According to MACE-MPA-0 (machine-learned potential), In4Al2As3Sb3 (P3m1) has an elastic constant C44 of 17.44 GPa, a Poisson's ratio (Hill average) of 0.313, a Vickers hardness (empirical estimate) of 3.075 GPa, a longitudinal speed of sound in a polycrystal of 3.885 km/s, a transverse speed of sound in a polycrystal of 2.027 km/s and an elastic Debye temperature of 215.4 K.
At the PBEsol level, TaNb<sub>2</sub>P<sub>3</sub> (I4<sub>1</sub>md) shows an elastic constant C44 of 112.3 GPa, a Poisson's ratio (Hill average) of 0.265, a longitudinal speed of sound in a polycrystal of 6.652 km/s, a transverse speed of sound in a polycrystal of 3.764 km/s and an elastic Debye temperature of 499.5 K.
According to PBEsol, Y3TiO (Pm-3m) has an elastic constant C44 of 56.12 GPa, a largest spin moment on one atom of 0.793 μB, a Poisson's ratio (Hill average) of 0.255, a longitudinal speed of sound in a polycrystal of 4.931 km/s, a transverse speed of sound in a polycrystal of 2.829 km/s and an elastic Debye temperature of 339.1 K.
At the PET-OMat-S (machine-learned potential) level, Ti<sub>3</sub>Pt<sub>3</sub>Pb<sub>2</sub>Si (P3m1) shows an elastic constant C44 of 52.03 GPa, a Poisson's ratio (Hill average) of 0.330, a longitudinal speed of sound in a polycrystal of 4.376 km/s, a transverse speed of sound in a polycrystal of 2.206 km/s and an elastic Debye temperature of 272.2 K.